compound & space group & case & functional & remark & formation enthalpy [eV] \\
\hline
HfCrRuAl & F-43m & neutral Hf-on-Ru antisite, 32-atom cell, from the pure elements & TM & doubtful & 2.83 \\
BiSb2Te4 & R-3m, rhombohedral & neutral missing Te atom (6-fold site), 28-atom cell, from the pure elements & MS1 & doubtful: it includes the strain energy of another functional's geometry & 0.02 \\